DFT results

Formula & Space group & Method & Electronic DOS in a window of about ±0.4 eV centered on the Fermi energy [states/eV per atom] \\
\hline
Zr$_2$MoRh & P4/mmm & PBEsol & 0.808 \\